First-principles data

r2SCAN run on hexagonal Er₆MnBi₂ (P6̄2m) (remark: 4f moments left out) finished: largest atom-resolved magnetic moment = 3.65 Bohr magnetons, μ_0M_s = 0.05 T, absolute value of the spin polarization at EF = 14 %, ferromagnetic stabilization energy relative to the lowest competing magnetic order = 59 meV per magnetic atom
r2SCAN run on tetragonal FeCo₄Ni₄ (I4/mmm) finished: largest atom-resolved magnetic moment = 2.98 Bohr magnetons, μ_0M_s = 1.55 T, absolute value of the spin polarization at EF = 73 %, ferromagnetic stabilization energy relative to the lowest competing magnetic order = 123 meV per magnetic atom